DFT results

formula; symmetry; case; theory; remark; result
SrScAgSe3; Cmcm; -; DFT-PBEsol; -; lowest optical phonon at the zone centre (negative if imaginary) 43.67 cm⁻¹
trigonal Mg₆Ir₂Cu; P3̄m1; -; DFT-PBEsol; -; "density of states within about 0.2 eV of the Fermi level 0.422 states/eV per atom; shear modulus (Hill average) 29.43 GPa; Young's modulus (Hill average) 79.36 GPa; elastic constant C11 164.1 GPa; elastic constant C12 67.45 GPa; elastic constant C13 38.98 GPa"
TaMo2CN2; Cm; -; DFT-PBEsol; -; "density of states within about 0.2 eV of the Fermi level 0.292 states/eV per atom; shear modulus (Hill average) 243.3 GPa; Young's modulus (Hill average) 598.5 GPa; Drude plasma energy (mean over directions) 3.931 eV; resistivity times mean free path, ρλ (mean over directions) 15.20 10⁻¹⁶ Ω m²; Poisson's ratio (Hill average) 0.230"
La2AgAuO6; Pm; -; DFT-r2SCAN; -; "density 7.471 g/cm³; mean distance to the nearest neighbour 2.079 Å; lattice constant a 4.022 Å; lattice constant b 5.704 Å; lattice constant c 6.873 Å; β of the conventional cell 106.9 °"
orthorhombic V₂NiSi₂; Immm; in the Nb₂NiSi₂ lattice; DFT-HSE06; without LO-TO splitting; top optical phonon 473 cm-1
tetragonal La₂Sc₂Ge₂N; I4/mmm; -; DFT-HSE06; -; "density of states within about 0.2 eV of the Fermi level 0.596 states/eV per atom; shear modulus (Hill average) 58.79 GPa; Young's modulus (Hill average) 143.7 GPa; elastic constant C11 183.5 GPa; elastic constant C12 62.33 GPa; elastic constant C13 32.73 GPa"
MgMoO4; Cmcm; -; rVV10; -; bulk modulus 63 GPa
hexagonal Ti₂AlO; P6₃/mmc; -; DFT-PBEsol; without LO-TO splitting; top optical phonon 527 cm-1